* La6CoSn2 (P-62m): PET-OMat-S (machine-learned potential) lowest optical phonon frequency at Γ (imaginary shown as negative) 36.63 cm^-1
* C18H16S2 (P21/c, No. 14), pressure: 3 GPa: rVV10 (remark: doubtful: the cell isn't fully relaxed) lowest optical phonon frequency at Γ (imaginary shown as negative) 50.02 cm^-1
* Ru4Pd5 (I4/mmm): GGA-PBEsol lowest optical phonon frequency at Γ (imaginary shown as negative) 113.6 cm^-1
* Al5 In1 P3 Sb3 (P3m1, No. 156): PET-OMat-S (machine-learned potential) lowest optical phonon frequency at Γ (imaginary shown as negative) 30.96 cm^-1
* Pd2 Ta5 V1 (P-4m2, No. 115): MACE-MPA-0 (machine-learned potential) lowest optical phonon frequency at Γ (imaginary shown as negative) 77.43 cm^-1
* MoCrW (P-4m2): PET-OMat-S (machine-learned potential) lowest optical phonon frequency at Γ (imaginary shown as negative) 65.68 cm^-1
* LaAgZn2Si (Imm2): PET-OMAD-S (machine-learned potential) lowest optical phonon frequency at Γ (imaginary shown as negative) 76.52 cm^-1
* O6 Rh2 Sr1 (P-31m, No. 162): GGA-PBEsol lowest optical phonon frequency at Γ (imaginary shown as negative) 115.1 cm^-1
* Ca1 In1 Sn1 (P63/mmc, No. 194): HSE lowest optical phonon frequency at Γ (imaginary shown as negative) -68.80 cm^-1
* C8H6BrN3O2 (P-1, No. 2), pressure: 4 GPa: rVV10 lowest optical phonon frequency at Γ (imaginary shown as negative) 57.51 cm^-1
* Mg2Zn2S3Te (R3m): MACE-MPA-0+D3(BJ) (machine-learned potential) lowest optical phonon frequency at Γ (imaginary shown as negative) 24.07 cm^-1
* Ge4 Ni1 Ti1 (F222, No. 22): GGA-PBEsol lowest optical phonon frequency at Γ (imaginary shown as negative) -60.15 cm^-1